Calculated properties

Crystal  Space group  Theory  Remark  Result
orthorhombic Co$_2$FeB  Pnma, No. 62  DFT (PBE)  -  max. atomic moment 2.30 μ_B; saturation magnetisation μ_0M_s 1.43 T; Fermi-level spin polarization magnitude 67 %; ferromagnetic stabilization energy relative to the lowest competing magnetic order 90 meV per magnetic atom
triclinic Mn$_3$Mg$_2$Si$_5$N$_{10}$  P1, No. 1  DFT (r2SCAN)  the magnetic order is undecided  max. atomic moment 3.72 μ_B; saturation magnetisation μ_0M_s 0.28 T; ferromagnetic stabilization energy relative to the lowest competing magnetic order -348 meV per magnetic atom
tetragonal VMnCs$_2$F$_6$  P4/mmm, No. 123  r²SCAN+U  -  max. atomic moment 4.30 μ_B; ferromagnetic stabilization energy relative to the lowest competing magnetic order -7.6 meV per magnetic atom
orthorhombic AuEu  Pnma, No. 62  DFT (r2SCAN)  -  max. atomic moment 6.87 μ_B; saturation magnetisation μ_0M_s 1.56 T; Fermi-level spin polarization magnitude 35 %; ferromagnetic stabilization energy relative to the lowest competing magnetic order 17 meV per magnetic atom
orthorhombic In$_4$Pt$_2$Gd$_5$  Pbam, No. 55  DFT (r2SCAN)  the magnetic order is undecided  max. atomic moment 7.38 μ_B; saturation magnetisation μ_0M_s 0.34 T; Fermi-level spin polarization magnitude 21 %; ferromagnetic stabilization energy relative to the lowest competing magnetic order -7 meV per magnetic atom
rhombohedral PtNiO$_2$  R$\bar{3}$m, No. 166  DFT (r2SCAN)  -  max. atomic moment 1.12 μ_B; saturation magnetisation μ_0M_s 0.29 T; Fermi-level spin polarization magnitude 79 %; ferromagnetic stabilization energy relative to the lowest competing magnetic order 25 meV per magnetic atom
monoclinic MoWCsCl$_7$  P2$_1$, No. 4  r²SCAN+U+rVV10  -  max. atomic moment 2.03 μ_B; saturation magnetisation μ_0M_s 0.00 T
cubic Mn$_3$Be$_3$S$_2$O$_{12}$  Ia$\bar{3}$d, No. 230  r²SCAN+U  -  max. atomic moment 4.23 μ_B; saturation magnetisation μ_0M_s 0.00 T; ferromagnetic stabilization energy relative to the lowest competing magnetic order -9 meV per magnetic atom
tetragonal ordered MnGa$_{0.5}$Al$_{0.5}$  P4/mmm, No. 123  DFT (r2SCAN)  -  max. atomic moment 3.31 μ_B; saturation magnetisation μ_0M_s 0.00 T; Fermi-level spin polarization magnitude 0.0 %; ferromagnetic stabilization energy relative to the lowest competing magnetic order -59 meV per magnetic atom
double perovskite MnCuLa$_2$O$_6$  -  DFT (r2SCAN)  -  max. atomic moment 2.53 μ_B; saturation magnetisation μ_0M_s 0.40 T; Fermi-level spin polarization magnitude 100 %; ferromagnetic stabilization energy relative to the lowest competing magnetic order 0.0 meV per magnetic atom
VBrCl  P63mc  r²SCAN+rVV10  -  max. atomic moment 2.45 μ_B; saturation magnetisation μ_0M_s 0.00 T; ferromagnetic stabilization energy relative to the lowest competing magnetic order -43 meV per magnetic atom
LiGdGa  P-62m  DFT (r2SCAN)  -  max. atomic moment 7.25 μ_B; saturation magnetisation μ_0M_s 0.00 T; Fermi-level spin polarization magnitude 0.0 %; ferromagnetic stabilization energy relative to the lowest competing magnetic order -32 meV per magnetic atom
orthorhombic VTa$_2$O$_3$  Imma, No. 74  DFT (PBE)  -  max. atomic moment 0.68 μ_B; saturation magnetisation μ_0M_s 0.00 T; Fermi-level spin polarization magnitude 0.0 %; ferromagnetic stabilization energy relative to the lowest competing magnetic order -6 meV per magnetic atom
tetragonal BiMnLi  P4/nmm, No. 129  DFT (PBE)  -  max. atomic moment 3.66 μ_B; saturation magnetisation μ_0M_s 0.00 T; ferromagnetic stabilization energy relative to the lowest competing magnetic order -259 meV per magnetic atom
hexagonal Hf$_2$NiTe$_2$  P6$_3$/mmc, No. 194  r²SCAN+rVV10  -  max. atomic moment 0.14 μ_B; saturation magnetisation μ_0M_s 0.07 T; Fermi-level spin polarization magnitude 27 %; ferromagnetic stabilization energy relative to the lowest competing magnetic order 31 meV per magnetic atom
orthorhombic Fe$_4$ZrSi$_2$  Cmmm, No. 65  DFT (r2SCAN)  -  max. atomic moment 2.79 μ_B; saturation magnetisation μ_0M_s 1.26 T; Fermi-level spin polarization magnitude 17 %; ferromagnetic stabilization energy relative to the lowest competing magnetic order 7 meV per magnetic atom
monoclinic ordered VBr$_{2.5}$Cl$_{0.5}$  Cm, No. 8  r²SCAN+U+rVV10  the magnetic order is undecided  max. atomic moment 1.82 μ_B; saturation magnetisation μ_0M_s 0.22 T; ferromagnetic stabilization energy relative to the lowest competing magnetic order 0.0 meV per magnetic atom
rhombohedral Zr$_2$EuSrO$_6$  R32, No. 155  r²SCAN+rVV10  -  max. atomic moment 6.70 μ_B; saturation magnetisation μ_0M_s 0.59 T; ferromagnetic stabilization energy relative to the lowest competing magnetic order 2 meV per magnetic atom
Ni2H  P-3m1  DFT (r2SCAN)  -  max. atomic moment 0.49 μ_B; saturation magnetisation μ_0M_s 0.00 T; Fermi-level spin polarization magnitude 0.0 %; ferromagnetic stabilization energy relative to the lowest competing magnetic order -9 meV per magnetic atom
monoclinic Cr$_3$KAs$_3$  P2$_1$/m, No. 11  r²SCAN+rVV10  -  max. atomic moment 2.58 μ_B; saturation magnetisation μ_0M_s 0.18 T; Fermi-level spin polarization magnitude 69 %; ferromagnetic stabilization energy relative to the lowest competing magnetic order -153 meV per magnetic atom
CsMnIO6  P312  r²SCAN+rVV10  -  max. atomic moment 2.48 μ_B; saturation magnetisation μ_0M_s 0.00 T; ferromagnetic stabilization energy relative to the lowest competing magnetic order -4 meV per magnetic atom
tetragonal VCs$_2$Cl$_5$  P4/mmm, No. 123  r²SCAN+U+rVV10  -  max. atomic moment 1.76 μ_B; saturation magnetisation μ_0M_s 0.00 T
hexagonal Co$_9$W$_2$U$_4$B$_4$  P6/mmm, No. 191  DFT (r2SCAN)  -  max. atomic moment 1.44 μ_B; saturation magnetisation μ_0M_s 0.15 T; Fermi-level spin polarization magnitude 46 %; ferromagnetic stabilization energy relative to the lowest competing magnetic order -8.6 meV per magnetic atom
Cu7Mn2O8  P-1  DFT (r2SCAN)  -  max. atomic moment 3.11 μ_B; saturation magnetisation μ_0M_s 0.00 T; ferromagnetic stabilization energy relative to the lowest competing magnetic order -34 meV per magnetic atom
CsMn2F6  Fd-3m  r²SCAN+U  -  max. atomic moment 3.87 μ_B; saturation magnetisation μ_0M_s 0.71 T; Fermi-level spin polarization magnitude 100 %; ferromagnetic stabilization energy relative to the lowest competing magnetic order 18 meV per magnetic atom
monoclinic V$_3$Mn$_3$O$_8$  C2/m, No. 12  DFT (r2SCAN)  -  max. atomic moment 3.89 μ_B; saturation magnetisation μ_0M_s 0.31 T; ferromagnetic stabilization energy relative to the lowest competing magnetic order -56 meV per magnetic atom
orthorhombic Ir$_3$FeMn$_6$  Cmmm, No. 65  DFT (r2SCAN)  the magnetic order is undecided  max. atomic moment 3.62 μ_B; saturation magnetisation μ_0M_s 0.00 T; Fermi-level spin polarization magnitude 0.0 %; ferromagnetic stabilization energy relative to the lowest competing magnetic order -232 meV per magnetic atom
rhombohedral Fe$_2$CdOCl$_6$  R$\bar{3}$, No. 148  r²SCAN+U  -  max. atomic moment 3.54 μ_B; saturation magnetisation μ_0M_s 0.00 T; ferromagnetic stabilization energy relative to the lowest competing magnetic order -196 meV per magnetic atom
orthorhombic ordered BaMnAs$_{0.5}$P$_{1.5}$  Imm2, No. 44  DFT (r2SCAN)  -  max. atomic moment 3.75 μ_B; saturation magnetisation μ_0M_s 0.00 T; ferromagnetic stabilization energy relative to the lowest competing magnetic order -535 meV per magnetic atom
Cu2MnTe2  P-3m1  r²SCAN+rVV10  -  max. atomic moment 4.18 μ_B; saturation magnetisation μ_0M_s 0.00 T; Fermi-level spin polarization magnitude 0.0 %; ferromagnetic stabilization energy relative to the lowest competing magnetic order -305.8 meV per magnetic atom
NiCoO3  R3  r²SCAN+rVV10  -  max. atomic moment 1.30 μ_B; saturation magnetisation μ_0M_s 0.27 T; ferromagnetic stabilization energy relative to the lowest competing magnetic order 18 meV per magnetic atom
orthorhombic VMnF$_4$  Cmmm, No. 65  DFT (PBE)  -  max. atomic moment 4.18 μ_B; saturation magnetisation μ_0M_s 0.30 T; ferromagnetic stabilization energy relative to the lowest competing magnetic order -38.4 meV per magnetic atom